amorphous InGaZnO4 generated with a cooling rate of 270 K/ps, In atom (bonded to 5 O; to 4 O without the defect; 2.67 Å from the defect) at interstitial H (charge +1; as a hydroxyl; nearest metals Zn at 2.6 Å, In at 2.6 Å, In at 2.7 Å, Ga at 3.4 Å and Ga at 3.4 Å); HSE06 on r2SCAN geometries (remark: such values missed their lab check, which had only other elements; a learned potential made the glass); nuclear quadrupole interaction constant C_Q(¹¹⁵In): -320 MHz
PH3 adsorbed on H-terminated Si(100)-(2×1) with one H per dimer atom, 0.85 intact molecules per nm²; RPBE-D3//r2SCAN+rVV10 (remark: not checked against measurements); adsorption energy, negative when adsorption is favourable: -0.17 eV
V_O + 2 H near the a-Al2O3/a-InGaZn4O7 interface, 0.2 Å from interface 2 on the amorphous InGaZn4O7 side; HSE06 hybrid DFT (remark: one site in one model; a lower structure may be missing; the passivant doesn't stay bonded at the defect; includes a wider rearrangement of the stack; not checked against measurements); binding energy of 2 H atoms relative to separate interstitials 6.9 Å into amorphous InGaZn4O7 (positive if bound), Fermi level at the amorphous InGaZn4O7 valence-band edge: -0.39 eV; dissociation energy into 2 separate interstitial H atoms 6.9 Å into amorphous InGaZn4O7 (positive if bound), Fermi level at midgap in amorphous InGaZn4O7: -0.39 eV
the gas-phase dissociation BMe3(NMe3)⁺ → BMe3⁺ + NMe3; ωB97M-V//ωB97X-D3(BJ) (remark: not checked against measurements); E_diss at 0 K: 2.31 eV
near-interfacial (V_O + N) defect in the a-Al2O3/bixbyite In2O3(001) heterostructure, at a depth of 0.0 Å from interface 1 in bixbyite In2O3; HISS (remark: one site in one model; includes a wider rearrangement of the stack; not checked against measurements); N binding energy at fixed charge state q = +2 (free-atom reference, positive = bound): 2.59 eV; N binding energy at fixed charge state q = +1 (free-atom reference, positive = bound): 3.47 eV; energy needed to detach the bound N as a free atom when EF lies at the bixbyite In2O3 valence band maximum (VBM): 4.46 eV; E_bind(N) (isolated-atom reference, exothermic positive, EF at midgap of bixbyite In2O3): 2.69 eV
H⁻ production by DEA to gas-phase C2H5I with CH3CHI as the neutral fragment, parent molecule: iodoethane; CCSD(T)//ωB97X-D3(BJ) (remark: not checked against measurements); thermodynamic threshold energy at 0 K: 3.45 eV
gaseous Rh(C5Me5)(cod), name: (1,5-cyclooctadiene)(pentamethylcyclopentadienyl)rhodium; ωB97M-V without VV10//ωB97X-D3(BJ); dipole moment: 1.20 D
C15 LaPt2 in Fd-3m, at the r2SCAN equilibrium geometry; r2SCAN meta-GGA; average carrier speed at the Fermi level: 5.01 ×10⁵ m/s
gaseous InMe3(OH2), name: aquatrimethylindium; ωB97X-D3(BJ); Hirshfeld charge of the indium atom: 0.51 e; least positive partial charge on a single methyl ligand from Hirshfeld population analysis: -0.23 e; most positive Hirshfeld partial charge among the CH3 ligands: -0.21 e; Hirshfeld charge on the aqua ligand: 0.17 e
silicon dangling bond back-bonded to three nitrogen atoms near the interface of Si3N4 on polar Al0.25Ga0.75N faces, 1.0 Å into the amorphous Si3N4 from interface 2, the N face, (000-1), of Al0.25Ga0.75N against Si3N4, total charge 0, reaction: Si• + HF → Si-F + H; LC-ωPBE (remark: one path at one site in one model; the released atom ends up bonded, not free; the start is hardly a minimum; not checked against measurements); forward barrier height: 0.01 eV
Al-substituted polar orthorhombic HfO2 with Al on 6.25% of cation sites and 1.56% of the O sites vacant to compensate it, ε = -3% (biaxial), (001) film, Hf30Al2O63 SQS supercell, uniform P reversal, spacer and polar layers trading places; DFT (PBEsol) (remark: not checked against measurements); barrier height for polarization switching: 69.0 meV per formula unit; ΔE(reversed − initial), same dopant site occupancy: 34.8 meV per formula unit; Psp (half the switching charge along c): 54.7 μC/cm2
MoBr2 in Cmce; rev-vdW-DF2; shortest Br-Mo interatomic distance: 2.565 Å; minimum Mo-Mo distance: 2.627 Å
SiO2 on Si3N4, added Na atom (bonded to 6 O at 2.37 to 2.73 Å; 2.9 Å into the amorphous SiO2 from the interface) at interstitial Na (charge +1; 2.9 Å into the amorphous SiO2 from the interface) in a stack; HSE06 ΔSCF (remark: atoms' shifts narrowly missed their lab check; one small model of the interface); Na 1s BE shift with respect to NaCl vapour (energy zero: a-Si3N4 valence band maximum for the solid, vacuum level for the vapour): -7.88 eV
SiC in P63mc, one Hf atom replacing one Si atom at the (5,3)-type triple Shockley SF on (0001), 4H phase, Zhdanov symbol read toward the Si-terminated face, defect charge 0, with respect to its quasi-cubic bulk site; r2SCAN (VASP) (remark: not checked against measurements); site energy at 0.9 Å from the fault center toward the anion face (cubic stacking): 0.195 eV; site energy ΔE in a hexagonal (h) stacking environment, 1.6 Å from the centre of the planar defect towards the cation-terminated face: 0.225 eV; site energy at 3.5 Å from the fault center toward the anion face (cubic stacking): 0.204 eV; site energy ΔE in a cubic stacking environment, 4.1 Å from the centre of the planar defect towards the cation-terminated face: 0.012 eV; site energy ΔE in a hexagonal (h) stacking environment, 14.2 Å from the centre of the planar defect towards the cation-terminated face: 0.230 eV
clean β-Si3N4(0001) surface, surface N atom (bonded to 2 Si, and to In of the adsorbate; 0.2 Å below the adsorbate-free surface's top heavy atom) beside intact adsorbed InMe3, adsorbate coverage of 0.67 per nm²; r2SCAN+rVV10 (remark: the surface is metastable, as it has a lower form; partly dissociated, with a bond stretched by over 18%; at best metastable, as a reacted form is lower); shortest N-Si bond distance: 1.63 Å; maximum bond distance r_max(N–Si): 1.75 Å; d(N–In_ads): 2.22 Å
Si0.5Ge0.5(100)-(2×1), with one F on each dimer atom, etch step (*Si)2GeF2 + F(g) → (*Si)GeF3 + *Si• (F• breaking the Ge-Si back bond, from the Ge side; once the site has reacted with 1 F2), at a site where one Ge atom starts bonded to F at 1.72, F at 1.77, Si at 2.39, Si at 2.40 Å, 1.22 nm² cell; RPBE//r2SCAN+rVV10 (remark: not checked against measurements; one random arrangement of the alloy; the path was followed in a higher electronic state); reaction energy relative to the separated reactants: -2.83 eV
α-quartz SiO2 in P3221, N(O)–C(O) complex, charge 0, C1 symmetry, local vibrational mode: the 2nd highest of 2, shared by the defect's C and N, in a phonon gap; r2SCAN meta-GGA; kinetic energy distribution (KED) fraction for one silicon atom 1.86 Å from the defect's carbon: 0.03; vibration angle of the defect's C atom with respect to the c-axis: 55 degrees
a-In–Ga–Zn–O with cation ratio In:Ga:Zn = 1:3:2, O atom (bonded to 2 Ga and 1 Zn; 3.96 Å from the defect) at an O vacancy (charge +2; the missing O was bonded to 1 In, 1 Ga and 2 Zn; nearest metals In at 2.4 Å, Zn at 2.5 Å, Zn at 2.8 Å, Ga at 3.0 Å and Ga at 3.3 Å); r2SCAN meta-GGA (remark: such values missed their lab check; a learned potential made the glass); C_Q(¹⁷O): 5.96 MHz; asymmetry parameter η of the electric field gradient tensor: 0.54
Ir(111) bearing 3.9 terrace Br per nm², etch step *IrBr2 + *Br → IrBr3(g) (the Ir is an adatom, and takes Br from the terrace), 1.02 nm² slab cell; r2SCAN+rVV10 (remark: the saddle may be that of another motion); atomic charge of the reacting Br atom at the transition state from Bader analysis: -0.32 e
gaseous BCl2(OSiH3)⁻, doublet, anion of: dichloro(siloxy)borane; ωB97X-D3(BJ) (remark: the ion is at best metastable); ZPE: 0.954 eV; lowest harmonic wavenumber ν̃_min: 41 cm⁻¹; largest harmonic wavenumber: 2216 cm⁻¹
bare, unpassivated (100) MgO, O atom (bonded to Mo, and to Mg of the surface; O-Mo 1.72 Å, O-surface Mg 2.13 Å) of intact adsorbed MoO2Cl2, adsorbate coverage of 0.71 per nm²; PBEsol ΔSCF on r2SCAN+rVV10 geometries (remark: its lab check passed, but had no case like this; a bond of the surface opens; less sure, as electrons probably drifted into a level that the hole pulls down); O 1s BE (vs. E_vac of the adsorbate-free surface, one-point calibration to experiment): 535.36 eV; O 1s chemical shift referenced to the substrate's own O 1s line: 1.32 eV
antipolar o-Hf0.5Zr0.5O2 (Pbca) with 6.25% La cation substitution compensated by 1.56% vacancies on the O sublattice, lattice-matched to the polar phase's (111) plane under -1% biaxial strain, own minimum-energy orientation, cation disorder from a single Hf15Zr15La2O63 SQS; DFT (PBEsol) (remark: not checked against measurements); smallest of the three pseudocubic lattice parameters: 5.018 Å; median of the three pseudocubic lattice parameters: 5.079 Å; longest pseudocubic lattice constant: 5.244 Å
a-In–Ga–Zn–O with cation ratio In:Ga:Zn = 4:2:3, H atom (of a hydroxyl; nearest O at 1.020 and 1.48 Å; its O has In at 2.14 Å (which has 6 O), In at 2.18 Å (6 O), In at 2.22 Å (6 O)) at interstitial H (charge -1; as a hydroxyl; nearest metals Zn at 2.4 Å, Zn at 2.6 Å, Ga at 2.7 Å, In at 2.8 Å and In at 2.8 Å); HSE06 on r2SCAN geometries (remark: such values missed their lab check, which had only other elements; a learned potential made the glass; metals trap two of the electrons, and in HSE06 such forms are almost never as stable as charge +1); quadrupolar coupling C_Q(²H): 0.147 MHz; asymmetry parameter η of the electric field gradient tensor: 0.05
TiN(001)/monoclinic HfO2(010)/TiN(001) capacitor with excess oxygen (7.5 atoms/nm²), O atom (bonded to 1 Ti at 1.95 Å and 2 Hf at 2.13 to 2.17 Å; 1.6 Å from the defect's centre; 1.9 Å into the monoclinic HfO2(010) from the electrode's outer plane) at an O vacancy (2.1 Å into the monoclinic HfO2(010) from the electrode's outer plane) in a stack; r2SCAN ΔSCF (remark: atoms' shifts narrowly missed their lab check; one small model of the interface; includes a wider rearrangement of the stack); ΔBE (O 1s, same atom, with defect minus without): 0.36 eV
dissociation of adsorbed AlH3 into AlH2* and H* on Al-terminated θ-CuAl2(001); harmonic transition-state theory on r2SCAN+rVV10//rev-vdW-DF2 (remark: the same calculation in rev-vdW-DF2 missed its lab check on barriers; the saddle is mainly another motion than the bond's breaking); log10 of the rate constant of the forward reaction in s⁻¹ at 200 °C: 8.9; log10 of the rate constant of the forward reaction in s⁻¹ at 300 °C: 9.7; log10 of the rate constant of the forward reaction in s⁻¹ at 400 °C: 10.3; log10 of the reverse rate constant in s⁻¹ at 300 °C, per site at unit coverages: 11.4; log10 of the reaction probability per incident gas molecule at 300 °C: 0.0
(In, Nb) co-doped monoclinic HfO2 (P21/c) with 6.25% In and 6.25% Nb on the cation sites, zero stress, one Hf28In2Nb2O64 special quasirandom structure (SQS); r2SCAN meta-GGA (remark: not checked against measurements); smallest of the three pseudocubic lattice parameters: 5.110 Å; median of the three pseudocubic lattice parameters: 5.178 Å; longest pseudocubic lattice constant: 5.295 Å
a-SiCN:H (39 at.% H, Si36N22C28H54), reaction Si-CH3 + HBr → Si-Br + CH4 of one molecule with one Si-CH3 bond, one bond chosen for product stability, 1.87 Å long, coordination 2 N + 2 C at the attacked Si and 3 H + 1 Si at the leaving C, angles to the bond at that C 110°, 111°, 113°; rev-vdW-DF2 on r2SCAN+rVV10 geometries (remark: the same calculation in r2SCAN+rVV10 missed its lab check on reaction energies; the glass is a bond-switching model); final-state energy relative to the free reactant molecule and pristine glass (by-product in the gas phase, negative if exoergic): -1.31 eV
hydroxylated β-Ga2O3(010), with 5.8 terminal OH and 5.8 bridging OH per nm², surface O atom (bonded to 2 Ga, and to Hf of the adsorbate; 1.6 Å below the adsorbate-free surface's top heavy atom) beside the adsorbed product of the step O-H* + Hf(NEtMe)4 → O-Hf(NEtMe)3* + HNEtMe, coverage 0.73 per nm²; r2SCAN+rVV10 (remark: the product may have lower forms); shortest O-Ga bond distance: 1.84 Å; maximum bond distance r_max(O–Ga): 1.91 Å; d(O–Hf_ads): 2.26 Å
F⁻-assisted hydrolysis of the Si–Si bond in the silicon cluster model Si(OH)3-SiH3 in aqueous solution, plus 3 explicit H2O, etchant conc. 1 M, proceeding associatively; ωB97M-V/SMD//B3LYP-D4 (remark: this method missed its lab check); Gibbs free energy of the reactant complex relative to the separated reactants at 25 °C: 8.9 kJ mol⁻¹; Gibbs free energy of the first transition state (Si-O bond formation) relative to the separated reactants at 25 °C: 57.9 kJ mol⁻¹; Gibbs free energy of the first intermediate (adduct) relative to the separated reactants at 25 °C: 57.5 kJ mol⁻¹; Gibbs energy ΔG of the second TS (silicon–silicon bond cleavage and hydrogen transfer) relative to the separate reactants at 25 °C: 71.9 kJ mol⁻¹; G(INT2) − G(separated reactants) at 25 °C (bond broken, new group on the center): 38.6 kJ mol⁻¹; free energy of the third transition state (3 hydrogen transfers) relative to the isolated reactants at 25 °C: 40.0 kJ mol⁻¹
a-In–Ga–Zn–O with cation ratio In:Ga:Zn = 5:1:3, Zn atom (bonded to 4 O at 1.86 to 2.23 Å), pristine, quenched model 4; r2SCAN meta-GGA (remark: such values missed their lab check; a learned potential made the glass); ⁶⁷Zn quadrupole coupling constant (C_Q): 37.8 MHz; asymmetry parameter η of the electric field gradient tensor: 0.16
RhCl(CO)···NH3 precursor complex on the gas-phase oxidative-addition pathway to RhH(NH2)Cl(CO), spin triplet; ωB97X-D3(BJ); N–H separation for the bond that undergoes scission in the reaction: 1.02 Å; MBO(N–H) for the bond broken during the reaction: 0.97; Rh–N distance (bond formed in the reaction): 2.30 Å; Rh–N Mayer BO (bond made in the reaction): 0.31; Rh–H distance (bond formed in the reaction): 2.66 Å; Rh–H Mayer BO (bond made in the reaction): 0.00
H⁻ + Zn(NiPr2)⁺ ion-pair channel of gas-phase ZnH(NiPr2) under electron impact; PBE0-D3(BJ)//ωB97X-D3(BJ) (remark: not checked against measurements; a ground state's spin is unsure); thermodynamic threshold energy at 0 K: 9.60 eV